Computed values

Q: What does harmonic transition-state theory on RPBE//rev-vdW-DF2 give for the reaction TiCpCl2* → TiCl2* + (Cp)* on Si-terminated C54-TiSi2(111) (remark: the surface itself rearranges; the saddle is mainly another motion than the bond's breaking)?
A: The log10 of the reverse reaction rate per site in s⁻¹ at unit coverages and 300 °C is 7.2.

Task: estimate the harmonic transition-state theory on r²SCAN+rVV10//rev-vdW-DF2 result for the reaction B2* → 2 B* on Co/Si-terminated CoSi(100) (remark: the same calculation in rev-vdW-DF2 missed its lab check on barriers; the saddle has no imaginary mode on a rigid slab; a lower path, on which other bonds change too, may exist; the barrier may be far too high, as the path may not begin at the reactant's lowest pose; the slab's lower magnetic state isn't used).
Answer: log10 of the reverse reaction rate per site in s⁻¹ at unit coverages and 300 °C 10.6

Task: estimate the harmonic transition-state theory on rev-vdW-DF2 result for the adsorbed-state dissociation Cu(P(CH₃)₃)* → Cu* + P(CH₃)₃* on θ-CuAl₂(001) terminated by Al (remark: this method missed its lab check on barriers; the surface itself rearranges).
Answer: log10 of the reverse reaction rate per site in s⁻¹ at unit coverages and 300 °C 10.4

Task: estimate the harmonic transition-state theory on optB88-vdW//rev-vdW-DF2 result for RhH(CO)₄(ads) → RhH(CO)₃(ads) + CO(ads) on Rh(111) (remark: the same calculation in rev-vdW-DF2 missed its lab check on barriers; the barrier may be far too high, as the path may not begin at the reactant's lowest pose; it probably has a faster way to split).
Answer: log10 of the reverse reaction rate per site in s⁻¹ at unit coverages and 300 °C 1.2 and log10 of the reaction probability per incident gas molecule at 300 °C 0.0

Task: estimate the harmonic transition-state theory on optB88-vdW//rev-vdW-DF2 result for the elementary step WOCl₄* + SiCl₃* → WOCl₃* + SiCl₄* on Si-terminated tetragonal WSi₂(112) (remark: the same calculation in rev-vdW-DF2 missed its lab check on barriers; the surface itself rearranges; a lower path, on which other bonds change too, may exist; the barrier may be far too high, as the path may not begin at the reactant's lowest pose; further bonds break past the saddle).
Answer: log10 of the reverse reaction rate per site in s⁻¹ at unit coverages and 300 °C -5.3

Q: What does harmonic transition-state theory on rev-vdW-DF2 give for Co(CH₂CCH₂)(CO)₂(ads) → Co(CO)₂(ads) + CH₂CCH₂(ads) on Co(0001) (remark: this method missed its lab check on barriers; the program warned about an electronic state)?
A: The log10 of the reverse reaction rate per site in s⁻¹ at unit coverages and 300 °C is 11.1.

Q: What does harmonic transition-state theory on optB88-vdW//rev-vdW-DF2 give for the reaction SiCl4* → SiCl3* + Cl* on Mo(111) (remark: the same calculation in rev-vdW-DF2 missed its lab check on barriers; it probably has a faster way to split; no saddle, as the path falls straight to the products; a reactant or product has no intact minimum; further bonds break past the saddle)?
A: The log10 of the reverse reaction rate per site in s⁻¹ at unit coverages and 300 °C is 2.4.

Q: What does harmonic transition-state theory on rev-vdW-DF2 give for CH₃Br* dissociation to CH₃* + Br* over the hexagonal MoSi₂(10-11) surface with Si termination (remark: this method missed its lab check on barriers; the surface itself rearranges)?
A: The log10 of the reverse reaction rate per site in s⁻¹ at unit coverages and 300 °C is -9.4.

Task: estimate the harmonic transition-state theory on r²SCAN+rVV10//rev-vdW-DF2 result for the reaction Ti(N(CH3)2)* → Ti(CH3NCH2)* + H* on Al-terminated Al3Ti(110) (remark: the same calculation in rev-vdW-DF2 missed its lab check on barriers; the barrier may be too low, as DFT didn't follow the whole path).
Answer: log10 of the reverse reaction rate per site in s⁻¹ at unit coverages and 300 °C 7.0

Task: estimate the harmonic transition-state theory on optB88-vdW//rev-vdW-DF2 result for the reaction Al(CH3)2Br* → Al(CH3)2* + Br* on Al-terminated γ-TiAl(110) (remark: the same calculation in rev-vdW-DF2 missed its lab check on barriers; a lower minimum than the products' lies just after the saddle).
Answer: log10 of the reverse reaction rate per site in s⁻¹ at unit coverages and 300 °C 12.8

Q: What does harmonic transition-state theory on RPBE//rev-vdW-DF2 give for the reaction SiI3N(CH3)2* → N(CH3)2* + SiI3* on Si-terminated NbSi2(10-12) (remark: only an estimate, as no saddle converged; further bonds break past the saddle)?
A: The log10 of the reverse reaction rate per site in s⁻¹ at unit coverages and 300 °C is 0.8 and the log10 of the reaction probability per incident gas molecule at 300 °C is -13.1.

Q: What does harmonic transition-state theory on RPBE//rev-vdW-DF2 give for SiClI₃* → SiI₃* + Cl* on the Si-terminated TaSi₂(10-12) surface (remark: the path may rise further; only an estimate, as no saddle converged; further bonds break past the saddle)?
A: The log10 of the reverse reaction rate per site in s⁻¹ at unit coverages and 300 °C is 0.6 and the log10 of the reaction probability per incident gas molecule at 300 °C is -11.6.

Q: What does harmonic transition-state theory on RPBE//rev-vdW-DF2 give for the reaction Sc(Me-amd)3* → Sc(Me-amd)2* + Me-amd* on Al/Sc-terminated Al3Sc(111) (Me-amd: N,N'-dimethylacetamidinate)?
A: The log10 of the reverse reaction rate per site in s⁻¹ at unit coverages and 300 °C is 6.8 and the log10 of the reaction probability per incident gas molecule at 300 °C is -15.6.

Task: estimate the harmonic transition-state theory on optB88-vdW//rev-vdW-DF2 result for the reaction CH3C* → CH3* + C* on Sc/Si-terminated ScSi(010) (axes c < a < b) (remark: the same calculation in rev-vdW-DF2 missed its lab check on barriers; the program warned about an electronic state).
Answer: log10 of the reverse reaction rate per site in s⁻¹ at unit coverages and 300 °C 3.1

Q: What does harmonic transition-state theory on RPBE//rev-vdW-DF2 give for the reaction Hhfac* → hfac* + H* on Cu(111) (Hhfac: hexafluoroacetylacetone (enol), hfac: hexafluoroacetylacetonate)?
A: The log10 of the reverse reaction rate per site in s⁻¹ at unit coverages and 300 °C is 7.7 and the log10 of the reaction probability per incident gas molecule at 300 °C is -15.4.

Task: estimate the harmonic transition-state theory on optB88-vdW//rev-vdW-DF2 result for NH₃* + F* → NH₂* + HF* on Al-terminated Al₃Ta(110) (remark: the same calculation in rev-vdW-DF2 missed its lab check on barriers).
Answer: log10 of the reverse reaction rate per site in s⁻¹ at unit coverages and 300 °C 9.0

Q: What does harmonic transition-state theory on rev-vdW-DF2 give for the reaction SiCl2I2* → SiClI2* + Cl* on Si-terminated TiSi(210) (axes b < c < a) (remark: this method missed its lab check on barriers; it probably has a faster way to split; no saddle was found on the path)?
A: The log10 of the reverse reaction rate per site in s⁻¹ at unit coverages and 300 °C is 4.3 and the log10 of the reaction probability per incident gas molecule at 300 °C is 0.0.

Task: estimate the harmonic transition-state theory on rev-vdW-DF2 result for the surface reaction SiF₂I* → SiF₂* + I* on the Ni-terminated δ-Ni₂Si(100) surface (axes b < a < c) (remark: this method missed its lab check on barriers).
Answer: log10 of the reverse reaction rate per site in s⁻¹ at unit coverages and 300 °C 9.3

Q: What does harmonic transition-state theory on optB88-vdW//rev-vdW-DF2 give for the process Mo(NH)Cl₃(a) → Mo(HCl)NCl₂(a) on a β-Mo₂N(001) slab terminated by Mo/N (remark: the same calculation in rev-vdW-DF2 missed its lab check on barriers; a bond is so stretched that an adsorbate may be little more than its pieces; no saddle was found on the path)?
A: The lg(k_rev/s⁻¹) at 300 °C is 12.6.

Task: estimate the harmonic transition-state theory on rev-vdW-DF2 result for HCO* dissociation to CO* + H* at the (10-15) surface of ruthenium (remark: this method missed its lab check on barriers).
Answer: log10 of the reverse reaction rate per site in s⁻¹ at unit coverages and 300 °C 6.1

Q: What does harmonic transition-state theory on RPBE//rev-vdW-DF2 give for the conversion of surface-bound Al(CH₃)₂ and WO₂Cl₂ into surface-bound Al(CH₃)₂Cl and WO₂Cl on W(110) (remark: only an estimate, as no saddle converged)?
A: The log10 of the reverse reaction rate per site in s⁻¹ at unit coverages and 300 °C is 6.6.

Task: estimate the harmonic transition-state theory on RPBE//rev-vdW-DF2 result for the surface reaction CCNC_ads → C2_ads + CN_ads at the Al/Co-terminated (110) surface of CoAl (remark: the program warned about an electronic state).
Answer: log10 of the reverse reaction rate per site in s⁻¹ at unit coverages and 300 °C 1.8

Q: What does harmonic transition-state theory on r²SCAN+rVV10//rev-vdW-DF2 give for *AlH₃F → *AlH₂F + *H on the Al/Ir-terminated IrAl(110) facet (remark: the same calculation in rev-vdW-DF2 missed its lab check on barriers; a bond is so stretched that an adsorbate may be little more than its pieces; the barrier may be too low, as DFT didn't follow the whole path)?
A: The log10 of the reverse reaction rate per site in s⁻¹ at unit coverages and 300 °C is 5.6.

Q: What does harmonic transition-state theory on RPBE//rev-vdW-DF2 give for CH₂CCHC dissociation into CH₂C and CHC on the Si-terminated (011) surface of PtSi (lattice axes b < a < c) (remark: the surface itself rearranges)?
A: The log10 of the reverse reaction rate per site in s⁻¹ at unit coverages and 300 °C is 4.2.